Simulation summary

AgIn (No. 164) / r²SCAN / volumetric mass density 8.716 g/cm^3 / average distance from each atom to its closest neighbor 2.891 Å / lattice constant a 3.260 Å / unit cell dimension c 9.221 Å / Ag-site bond length averaged over the 6 nearest neighbours 2.891 Å
ordered In<sub>0.5</sub>Ga<sub>0.5</sub>Bi (No. 115) / PET-MAD-S 1.6 (machine-learned potential) / E<sub>f</sub> 0.0 eV per atom